compound  system  theory  remark  result
the reaction Al(CH3)2Cl* + ScBr3* → Al(CH3)2BrCl* + ScBr2* on Al/Sc-terminated Al3Sc(111)  -  harmonic transition-state theory on r2SCAN+rVV10//rev-vdW-DF2  the same calculation in rev-vdW-DF2 missed its lab check on barriers; a lower path, on which other bonds change too, may exist; only an estimate, as no saddle converged  log10 of the forward rate coefficient in s⁻¹ per surface site at 200 °C, for unit coverages of the reactants -2.3; log10 of the forward rate coefficient in s⁻¹ per surface site at 300 °C, for unit coverages of the reactants 0.5; log10 of the forward rate coefficient in s⁻¹ per surface site at 400 °C, for unit coverages of the reactants 2.4; log10 of the backward rate constant in site⁻¹ s⁻¹ at 300 °C and unit coverages 9.9
reaction Ru(C2H5)Cp(CO)2* → Ru(cyclo[CCHCHCHCH])(C2H5)(CO)2* + H* on Ru(0001)  -  harmonic transition-state theory on rev-vdW-DF2  this method missed its lab check on barriers  lg(k_fwd/s⁻¹) at 200 °C 12.5; lg(k_fwd/s⁻¹) at 300 °C 12.6; lg(k_fwd/s⁻¹) at 400 °C 12.7; log10 of the reaction probability per incident gas molecule at 300 °C 0.0
the reaction HCOOH* → CHOH* + O* on Mo(110) precovered with 10.7 F per nm²  1.12 nm² cell  harmonic transition-state theory on rev-vdW-DF2  this method missed its lab check on clean surfaces' barriers; the layer rearranges into a higher form than its reference, and a lower one may exist; the layer has a lower arrangement that the search missed; the barrier may be far too high, as the top wasn't joined to the reactant; no saddle, as the path falls straight to the products  lg(k_fwd/s⁻¹) at 200 °C 8.1; lg(k_fwd/s⁻¹) at 300 °C 8.9; lg(k_fwd/s⁻¹) at 400 °C 9.5; log10 of the backward rate constant in site⁻¹ s⁻¹ at 300 °C and unit coverages -1.1
reaction OCHNCHO* + O* → OCHNCO* + OH* on the Cu(111) surface  -  harmonic transition-state theory on rev-vdW-DF2  this method missed its lab check on barriers  log10 of the forward rate coefficient in s⁻¹ per surface site at 200 °C, for unit coverages of the reactants -1.7; log10 of the forward rate coefficient in s⁻¹ per surface site at 300 °C, for unit coverages of the reactants 0.9; log10 of the forward rate coefficient in s⁻¹ per surface site at 400 °C, for unit coverages of the reactants 2.7; log10 of the backward rate constant in site⁻¹ s⁻¹ at 300 °C and unit coverages 2.9
RuCl2(CO)3(a) + SiH3(a) → RuCl(CO)3(a) + SiH3Cl(a) step at the ruthenium/silicon-terminated (110) plane of RuSi with the CsCl crystal structure  -  harmonic transition-state theory on r2SCAN+rVV10//rev-vdW-DF2  the same calculation in rev-vdW-DF2 missed its lab check on barriers; a lower path, on which other bonds change too, may exist; a much lower path may exist  log10 of the forward rate coefficient in s⁻¹ per surface site at 200 °C, for unit coverages of the reactants -3.9; log10 of the forward rate coefficient in s⁻¹ per surface site at 300 °C, for unit coverages of the reactants -1.0; log10 of the forward rate coefficient in s⁻¹ per surface site at 400 °C, for unit coverages of the reactants 1.0; log10 of the backward rate constant in site⁻¹ s⁻¹ at 300 °C and unit coverages -6.3
C2H2(ads) → CHC(ads) + H(ads) on Ti5Si3(0001) with mixed Si/Ti termination  -  harmonic transition-state theory on optB88-vdW//rev-vdW-DF2  the same calculation in rev-vdW-DF2 missed its lab check on barriers; the program warned about an electronic state; its magnetic state may differ from rev-vdW-DF2's; the barrier may be too low, as DFT didn't follow the whole path  lg(k_fwd/s⁻¹) at 200 °C 2.5; lg(k_fwd/s⁻¹) at 300 °C 4.4; lg(k_fwd/s⁻¹) at 400 °C 5.7; log10 of the backward rate constant in site⁻¹ s⁻¹ at 300 °C and unit coverages -1.7
SiH2* -> SiH* + H* on PtSi(011) with Si termination, in the b < a < c setting  -  harmonic transition-state theory on optB88-vdW//rev-vdW-DF2  the same calculation in rev-vdW-DF2 missed its lab check on barriers  lg(k_fwd/s⁻¹) at 200 °C 6.6; lg(k_fwd/s⁻¹) at 300 °C 7.7; lg(k_fwd/s⁻¹) at 400 °C 8.5; log10 of the backward rate constant in site⁻¹ s⁻¹ at 300 °C and unit coverages 4.7
the reaction CHCC* → CH* + C2* on Mo/Si-terminated tetragonal MoSi2(110)  -  harmonic transition-state theory on RPBE//rev-vdW-DF2  the saddle has no imaginary mode on a rigid slab; a much lower path may exist  lg(k_fwd/s⁻¹) at 200 °C -1.6; lg(k_fwd/s⁻¹) at 300 °C 0.8; lg(k_fwd/s⁻¹) at 400 °C 2.5; log10 of the backward rate constant in site⁻¹ s⁻¹ at 300 °C and unit coverages -6.5
reaction NH2* + O* → NH* + OH* on the Ir(111) surface  -  harmonic transition-state theory on RPBE//rev-vdW-DF2  -  log10 of the forward rate coefficient in s⁻¹ per surface site at 200 °C, for unit coverages of the reactants 2.9; log10 of the forward rate coefficient in s⁻¹ per surface site at 300 °C, for unit coverages of the reactants 4.7; log10 of the forward rate coefficient in s⁻¹ per surface site at 400 °C, for unit coverages of the reactants 5.9; log10 of the backward rate constant in site⁻¹ s⁻¹ at 300 °C and unit coverages 4.6
CH2N* → CH2* + N* on the Al-terminated θ-CuAl2(001) surface  -  harmonic transition-state theory on rev-vdW-DF2  this method missed its lab check on barriers  lg(k_fwd/s⁻¹) at 200 °C 2.4; lg(k_fwd/s⁻¹) at 300 °C 4.3; lg(k_fwd/s⁻¹) at 400 °C 5.7; log10 of the backward rate constant in site⁻¹ s⁻¹ at 300 °C and unit coverages -4.2
the reaction cyclo[C(CH2CH3)(O)CHCCHCH]* → cyclo[C(CH2CH3)(O)CCCHCH]* + H* on Rh(211)  -  harmonic transition-state theory on r2SCAN+rVV10//rev-vdW-DF2  the same calculation in rev-vdW-DF2 missed its lab check on barriers; the slab's lower magnetic state isn't used  lg(k_fwd/s⁻¹) at 200 °C 8.9; lg(k_fwd/s⁻¹) at 300 °C 9.8; lg(k_fwd/s⁻¹) at 400 °C 10.4; log10 of the backward rate constant in site⁻¹ s⁻¹ at 300 °C and unit coverages 6.0
reaction Mo((CH3)3CN)2(N(CH3)2)2* + H* → Mo((CH3)3CN)2(N(CH3)2)* + HN(CH3)2* on Si-terminated Mo3Si(110)  -  harmonic transition-state theory on optB88-vdW//rev-vdW-DF2  the same calculation in rev-vdW-DF2 missed its lab check on barriers; a lower path, on which other bonds change too, may exist  log10 of the forward rate coefficient in s⁻¹ per surface site at 200 °C, for unit coverages of the reactants 2.7; log10 of the forward rate coefficient in s⁻¹ per surface site at 300 °C, for unit coverages of the reactants 4.8; log10 of the forward rate coefficient in s⁻¹ per surface site at 400 °C, for unit coverages of the reactants 6.2; log10 of the backward rate constant in site⁻¹ s⁻¹ at 300 °C and unit coverages -4.4
SiHCl(ads) → SiCl(ads) + H(ads) on CoSi2(110) with mixed Co/Si termination  -  harmonic transition-state theory on rev-vdW-DF2  this method missed its lab check on barriers  lg(k_fwd/s⁻¹) at 200 °C 13.0; lg(k_fwd/s⁻¹) at 300 °C 13.0; lg(k_fwd/s⁻¹) at 400 °C 13.0; log10 of the backward rate constant in site⁻¹ s⁻¹ at 300 °C and unit coverages 9.0
the reaction CH3F* → CH3* + F* on N/Ti-terminated TiN(100)  -  harmonic transition-state theory on r2SCAN+rVV10//rev-vdW-DF2  the same calculation in rev-vdW-DF2 missed its lab check on barriers  lg(k_fwd/s⁻¹) at 200 °C 7.3; lg(k_fwd/s⁻¹) at 300 °C 8.3; lg(k_fwd/s⁻¹) at 400 °C 9.0; log10 of the backward rate constant in site⁻¹ s⁻¹ at 300 °C and unit coverages -10.7; log10 of the reaction probability per incident gas molecule at 300 °C -2.7
the reaction SiH2Cl* → SiHCl* + H* on Co/Si-terminated CoSi(100)  -  harmonic transition-state theory on rev-vdW-DF2  this method missed its lab check on barriers  lg(k_fwd/s⁻¹) at 200 °C 10.8; lg(k_fwd/s⁻¹) at 300 °C 11.3; lg(k_fwd/s⁻¹) at 400 °C 11.7
dissociation of adsorbed CH3CHCH2 into CH3CHCH* and H* on Al-terminated Al3Ti(110)  -  harmonic transition-state theory on rev-vdW-DF2  this method missed its lab check on barriers  lg(k_fwd/s⁻¹) at 200 °C 5.6; lg(k_fwd/s⁻¹) at 300 °C 7.0; lg(k_fwd/s⁻¹) at 400 °C 7.9; log10 of the backward rate constant in site⁻¹ s⁻¹ at 300 °C and unit coverages 6.2; log10 of the reaction probability per incident gas molecule at 300 °C -7.2